Stillinger-Weber (force field) gives CdHg5S3Se3 (P3m1, trigonal) (remark: without LO-TO splitting) a highest-frequency Γ mode without LO–TO splitting of 345 1/cm.